Calculated properties

Crystal & Symmetry & Functional & Formation energy [eV/atom] \\
\hline
monoclinic Y$_{5}$O$_{4}$(SeO$_{3}$)$_{2}$Br$_{3}$ & #12 & r2SCAN & -2.75 \\
orthorhombic Sr$_{3}$SiCl$_{2}$ & #71 & r2SCAN+rVV10 & -1.67 \\
hexagonal Zr$_{6}$Ru$_{5}$Al$_{7}$ & #193 & r2SCAN & -0.74 \\
SrGa4Se7 & Pmn21 & r2SCAN+rVV10 & -0.97 \\
Hf2NiRh & P21/m & r2SCAN & -0.69 \\
orthorhombic PrRhGe & #62 & r2SCAN & -0.92 \\
RbCaInTe3 & Cmcm & r2SCAN+rVV10 & -1.20 \\
rhombohedral AuZnBi & #166 & r2SCAN+rVV10 & -0.04 \\
AgPb2BrCl4 & C2/m & r2SCAN+rVV10 & -1.18 \\
orthorhombic K$_{2}$CaZnP$_{2}$ & #72 & r2SCAN+rVV10 & -0.73 \\
Sc6MnSn2 & P-62m & r2SCAN & -0.46 \\
tetragonal Ca$_{4}$In$_{3}$Sn & #123 & r2SCAN & -0.60 \\
monoclinic RaSn$_{2}$Cl$_{6}$ & #12 & r2SCAN+rVV10 & -1.76 \\
monoclinic SrPuCl$_{4}$ & #15 & r2SCAN+U & -2.58 \\
tetragonal CaY$_{5}$Mg$_{4}$ & #123 & r2SCAN & -0.06 \\
Ta2Nb5W & I4/mmm & r2SCAN & -0.01 \\
tetragonal MoNiPt$_{2}$ & #139 & r2SCAN & -0.26 \\
hexagonal ZrNiAuAl & #187 & r2SCAN & -0.63 \\
ErMn2 & Cmcm & r2SCAN & -0.11 \\
cubic Fr2NaRuF6 & Fm-3m, cubic & r2SCAN & -2.60 \\
orthorhombic SrCo$_{4}$In$_{6}$ & #42 & r2SCAN & -0.09 \\
hexagonal BaCa$_{2}$Zn$_{6}$ & #191 & r2SCAN & -0.23 \\
orthorhombic CsRb$_{2}$CaF$_{5}$ & #71 & r2SCAN & -3.34 \\
monoclinic In$_{2}$GaI$_{8}$ & #12 & r2SCAN+rVV10 & -0.50 \\